GGA-PBEsol run on (110)-oriented monoclinic Ir₄ZnAlB₄ surface in C2/m, slab thickness = 5.7 Å finished: surface energy per unit area = 2.6 J m⁻²
HSEsol run on cubic ZnSc₂N₂F₂ in F4̄3m finished: computed bandgap = 1.5 eV
GGA-PBE run on rhombohedral InAl₂GaO₆ in R3 finished: shear modulus (VRH average) = 100.9 GPa, Hill-averaged Young's modulus = 257.5 GPa, elastic tensor component C11 = 370.2 GPa, elastic tensor component C12 = 151.7 GPa, elastic tensor component C13 = 97.23 GPa, elastic tensor component C33 = 308.3 GPa
GGA-PBE run on (100)-oriented orthorhombic GaAl₄Sb₅ surface in Imm2, slab thickness = 4.4 Å (remark: doubtful: it includes the strain energy of another functional's geometry) finished: surface energy per unit area = 0.5 J m⁻²
GGA-PBEsol run on (112̄0)-oriented trigonal Si₂CGe surface in P3m1, slab thickness = 6.8 Å finished: electron affinity = 4.4 eV
optB88-vdW run on Si finished: computed bandgap = 0.7 eV [measured: band gap 1.17 eV (0 K)]
GGA-PBEsol run on cubic SnGe in F4̄3m, gallium atom occupying a tin lattice site (GaSn), site fraction 1/16 (remark: doubtful) finished: average DOS within approximately ±0.4 eV of the Fermi level = 0.117 states/eV per atom
GGA-PBE run on (010)-oriented monoclinic SnGe₂Te₃ surface in Cm, slab thickness = 6.4 Å finished: electron affinity = 4.2 eV
GGA-PBEsol run on rhombohedral TiAlO₃ in R3c finished: average DOS within approximately ±0.4 eV of the Fermi level = 0.496 states/eV per atom, degree of spin polarisation around EF = 91.73 %, highest spin magnetic moment among all atomic sites = 0.679 μ_B
GGA-PBE run on monoclinic Mg₂Ti₃SnO₁₀ in Cm (remark: doubtful: it includes the strain energy of another functional's geometry) finished: energy of mixing ΔE_mix (reference states: MgTi₂O₅ and MgSn₂O₅, both in space group Cmcm) = 21.41 meV atom⁻¹
GGA-PBEsol run on (001)-oriented tetragonal CoCu₂ surface in I4/mmm, slab thickness = 11.0 Å finished: magnetic moment = 0.5 μ_B/atom
GGA-PBE run on In6Sb3PAs2 in P3m1 finished: mean atomic volume = 32 Å³ per atom
HSE run on (001)-oriented rock-salt SrS surface in Fm3̄m, slab thickness = 12.1 Å finished: computed direct gap Eg,dir = 3.552 eV [measured: bulk SrS (NaCl structure, Fm-3m): smallest direct gap 4.83 eV (2 K, at X)]
revPBE run on TiVSi4 in P2/c, (001) surface, 4.1 Å film (remark: doubtful: it includes the strain energy of another functional's geometry) finished: surface energy per unit area = 2.1 J m⁻²
PBE+D3(BJ) run on orthorhombic SbP in Aem2, freestanding sheet, 1 layer thick finished: energy of cleavage = 0.7 J m⁻²
LDA run on (110)-oriented cubic AlN surface in Fm3̄m, slab thickness = 17.2 Å finished: electron affinity = 3.6 eV [measured: AlN (phase not stated): electron affinity 1.9 eV (clean surface, approximate)]